At the PBEsol level, HfWO4 (space group Cmmm, orthorhombic) shows an energy of formation of -2.60 eV/atom.

At the MACE-MPA-0 (machine-learned potential) level, Ga4Ta2ScYAs4 (space group C222, orthorhombic) shows a volume of 17.1 Å³/atom.

According to GW (G0W0@PBE), AlIn2P2As (space group P3m1, trigonal) ((0001) plane strained biaxially by +3%, remaining dimensions unchanged) has a calculated band gap of 0.86 eV.

According to LAK, NbTiSi4 (space group Amm2, orthorhombic) (remark: doubtful: it includes the strain energy of another functional's geometry) has an energy of formation of -0.37 eV/atom.

At the PBEsol level, hexagonal CdTe (space group P6_3mc, hexagonal) (+1% [1-100] uniaxial strain) shows a mean transverse strain of -0.338 %.

At the PBE+U level, GaCuOTe (space group P3m1, trigonal) shows a volume of 19.1 Å³/atom.

At the LDA level, CdSn4S2Te3 (space group I4mm) (at 1 GPa) shows a volume of 26.7 Å³/atom.

At the PBEsol level, Sc2YN3 (space group P-3m1, trigonal) (+2% [0001] uniaxial strain, lateral dimensions fixed) shows a lowest optical phonon at the zone centre (negative if imaginary) of 144.2 cm⁻¹.